Simulation summary

With HSEsol, we obtain for a (11-20)-oriented surface of In3Al2N4As in R3m (3.5 Å thick layer) an ionization energy of 6.13 eV.

With HISS, we obtain for the (100) surface of Pb3SnSe4 in I4/mmm (15.2 Å film) an ionization energy of 4.44 eV.

Calculations on a sheet of Nb2Mo3S7Se3 with HISS (remark: doubtful) yield an ionization energy of 6.55 eV.

With r²SCAN, we obtain for the (010) surface of GaTaO4 in Pna21 (9.3 Å film) an ionization energy of 8.33 eV.

Calculations on a nanosheet of AuCoF6 in P-1 (thickness of 3 layers) with HSE06 yield an ionization energy of 10.21 eV.

With r²SCAN, we obtain for a (100)-oriented surface of WTiO4 in P21212 (9.3 Å thick layer) an ionization energy of 5.49 eV.

With WC, we obtain for a (11-20)-oriented surface of Ba2H3I in P-3m1 (8.9 Å thick layer) an ionization energy of 3.87 eV.

With MS-B86bl, we obtain for a (010)-oriented surface of CeIrSb in Pnma (9.1 Å thick layer) an ionization energy of 3.58 eV.

With LDA, we obtain for a (001)-oriented surface of CsAgTeS3 in P21/c (4.1 Å thick layer) an ionization energy of 4.31 eV.

Calculations on a (010)-oriented surface of Na2CrF4 in P21/c (9.4 Å thick layer) with PBEsol yield an ionization energy of 2.73 eV.

Calculations on a (11-20)-oriented surface of HgBiAs in P3m1 (6.1 Å thick layer) with HSE06 (remark: doubtful: this k-mesh is coarse for a metal) yield an ionization energy of 4.59 eV.

With HLE16, we obtain for a (100)-oriented surface of ordered Cd0.2Hg0.6Zn0.2Te in Imm2 (9.1 Å thick layer) an ionization energy of 6.50 eV.

Calculations on a (010)-oriented surface of LiLa2O3H in Immm (7.5 Å thick layer) with BLYP yield an ionization energy of 4.28 eV.

With PBEsol, we obtain for a (100)-oriented surface of RbMgAgTe2 in I-4m2 (6.7 Å thick layer) an ionization energy of 3.65 eV.

Calculations on a (001)-oriented surface of NbGaF6 in Fm-3m (13.4 Å thick layer) with PBEsol yield an ionization energy of 7.32 eV.

Calculations on a (010)-oriented surface of ordered Mg0.2Hg0.8Se0.2Te0.8 in Imm2 (6.8 Å thick layer) with r²SCAN yield an ionization energy of 5.04 eV.

With r2SCAN+D4, we obtain for a nanosheet of InGa5Te4S2 in Cm (1-layer) (remark: doubtful) an ionization energy of 5.56 eV.

Calculations on a (001)-oriented surface of KNaZnSe2 in C2/c (5.4 Å thick layer) with r2SCAN+D3(BJ) yield an ionization energy of 4.77 eV.

With WC, we obtain for a (11-20)-oriented surface of AlSiCN in P3m1 (10.8 Å thick layer) an ionization energy of 5.27 eV.

Calculations on a (11-20)-oriented surface of wurtsalt ZnZrN2 in P3m1 (8.2 Å thick layer) with r2SCAN+rVV10 yield an ionization energy of 4.51 eV.

Calculations on the (010) surface of Pb2CdSe2Te in Immm (12.1 Å film) with r²SCAN yield an ionization energy of 4.48 eV.

With HSE06, we obtain for a (001)-oriented surface of Rb3AuSn4 in Pmmn (13.1 Å thick layer) an ionization energy of 3.11 eV.

Calculations on a (010)-oriented surface of ordered Ga0.6Al0.4P in Imm2 (9.6 Å thick layer) with LDA yield an ionization energy of 5.54 eV.

Calculations on a (11-20)-oriented surface of SrVZnF6 in P312 (5.4 Å thick layer) with HSE06 yield an ionization energy of 4.95 eV.